[HSE06 on r2SCAN geometries] amorphous InGaZnO4 (cooled at 270 K/ps), O atom (bonded to 2 In and 1 Ga; 3.42 Å from the defect) at an O vacancy (charge +2; the missing O was bonded to 1 In, 1 Ga and 1 Zn; nearest metals In at 2.6 Å, Zn at 2.7 Å, Zn at 2.8 Å, Ga at 2.9 Å and In at 3.1 Å) (remark: such values missed their lab check; a learned potential made the glass; includes a lasting rearrangement of the glass): quadrupole coupling C_Q of ¹⁷O = 5.45 MHz
[HSE06 on r2SCAN geometries] a-In–Ga–Zn–O with cation ratio In:Ga:Zn = 1:2:1, O atom (bonded to 2 Ga and 2 Zn at 1.81 to 2.33 Å), quenched structure 1, no defects (remark: such values missed their lab check; a learned potential made the glass): quadrupole coupling C_Q of ¹⁷O = 2.92 MHz
[HSE06 on r2SCAN geometries] amorphous In-Ga-Zn oxide (In:Ga:Zn = 1:1:2), O atom (bonded to 4 Zn; 2.52 Å from the defect) at an O vacancy (charge +2; the missing O was bonded to 1 In, 1 Ga and 2 Zn; nearest metals Zn at 1.7 Å, In at 2.3 Å, Ga at 2.5 Å, Zn at 3.1 Å and Zn at 3.3 Å) (remark: such values missed their lab check; a learned potential made the glass; includes a lasting rearrangement of the glass): quadrupole coupling C_Q of ¹⁷O = -1.60 MHz
[LAK on r2SCAN geometries] Ga2O3 in the amorphous state, O atom (bonded to 3 Ga; to 4 Ga without the defect; 3.57 Å from the defect) at interstitial H (charge +1; as a hydroxyl; nearest metals Ga at 2.4 Å, Ga at 2.5 Å, Ga at 2.7 Å, Ga at 3.1 Å and Ga at 3.3 Å) (remark: such values missed their lab check; a learned potential made the glass; includes a lasting rearrangement of the glass): quadrupole coupling C_Q of ¹⁷O = 4.92 MHz
[r2SCAN] amorphous In-Ga oxide (In:Ga = 3:1), O atom (bonded to 2 In and 1 Ga; 2.75 Å from the defect) at an O vacancy holding one H (charge +1; as H on metal; the missing O was bonded to 3 In and 1 Ga; nearest metals Ga at 1.8 Å, In at 2.3 Å, In at 2.4 Å, In at 2.8 Å and In at 3.7 Å) (remark: such values missed their lab check; a learned potential made the glass): quadrupole coupling C_Q of ¹⁷O = 4.17 MHz, field-gradient asymmetry η = 0.36
[r2SCAN] a-In–Ga–Zn–O with cation ratio In:Ga:Zn = 3:1:2, O atom (bonded to 1 In, 1 Ga and 2 Zn; 3.91 Å from the defect) at an O vacancy (charge 0; the missing O was bonded to 2 In, 1 Ga and 1 Zn; nearest metals Ga at 1.5 Å, In at 1.9 Å, Zn at 2.0 Å, In at 2.6 Å and Ga at 3.0 Å) (remark: such values missed their lab check; a learned potential made the glass): quadrupole coupling C_Q of ¹⁷O = 3.52 MHz, field-gradient asymmetry η = 0.34
[r2SCAN] a-In–Ga–Zn–O with cation ratio In:Ga:Zn = 1:1:4, O atom (bonded to 1 Ga and 3 Zn; 3.08 Å from the defect) at an O vacancy holding two H (charge +2; as one H on metal and a hydroxyl; the missing O was bonded to 1 Ga and 2 Zn; nearest metals Ga at 1.8 Å, Zn at 1.9 Å, Zn at 2.9 Å, Ga at 3.3 Å and Zn at 3.4 Å) (remark: such values missed their lab check; a learned potential made the glass): quadrupole coupling C_Q of ¹⁷O = -2.92 MHz, field-gradient asymmetry η = 0.67